Calculated properties

amorphous Al82Zr18 oxide by r2SCAN meta-GGA (remark: a learned potential made the glass) -> static k value 12.159
non-crystalline WO3/GeO2-doped SnO2 (14 mol% WO3 and 9 mol% GeO2) by r2SCAN meta-GGA (remark: a learned potential made the glass) -> static k value 13.791
non-crystalline SnO2-ZnO-Ga2O3 (41.1 mol% ZnO and 14.3 mol% Ga2O3, balance SnO2) by r2SCAN meta-GGA (remark: a learned potential made the glass) -> static k value 13.422
non-crystalline In2O3-ZnO-SiO2 (20.3 mol% ZnO and 10.2 mol% SiO2, balance In2O3) by r2SCAN meta-GGA (remark: a learned potential made the glass) -> static k value 14.808
amorphous Hf84Si16 oxide by r2SCAN meta-GGA (remark: a learned potential made the glass) -> static k value 14.947
non-crystalline Sn0.79Zn0.14In0.07O1.825 by r2SCAN meta-GGA (remark: a learned potential made the glass) -> static k value 15.409
non-crystalline TiO2-Nb2O5 (26.6 mol% Nb2O5, balance TiO2) by r2SCAN meta-GGA (remark: a learned potential made the glass) -> static k value 26.207
non-crystalline ZrO2-La2O3-SiO2 (24 mol% SiO2 and 14.3 mol% La2O3, balance ZrO2) by r2SCAN meta-GGA (remark: a learned potential made the glass) -> static k value 19.409
non-crystalline Si0.83Mg0.17O0.45N0.92 by r2SCAN meta-GGA (remark: a learned potential made the glass) -> static k value 8.434
non-crystalline In2O3-SnO2-SiO2 (36.2 mol% SiO2 and 25 mol% In2O3, balance SnO2) by r2SCAN meta-GGA (remark: a learned potential made the glass) -> static k value 11.381
non-crystalline Al2O3-SiO2-SrO (22.6 mol% SiO2 and 16.1 mol% SrO, balance Al2O3) by r2SCAN meta-GGA (remark: a learned potential made the glass) -> static k value 8.123
non-crystalline In2O3-WO3-ZnO (29.2 mol% WO3 and 24.8 mol% ZnO, balance In2O3) by r2SCAN meta-GGA (remark: a learned potential made the glass) -> static k value 18.080
non-crystalline Se82As10Ge8 by r2SCAN meta-GGA (remark: a learned potential made the glass) -> static k value 8.395
amorphous Zn68Sn32 oxide by r2SCAN meta-GGA (remark: a learned potential made the glass) -> static k value 15.517
non-crystalline La0.81Al0.14Hf0.05O1.41N0.07 by r2SCAN meta-GGA (remark: a learned potential made the glass) -> static k value 25.434
non-crystalline Si0.66Al0.34O0.48N0.9 by r2SCAN meta-GGA (remark: a learned potential made the glass) -> static k value 8.428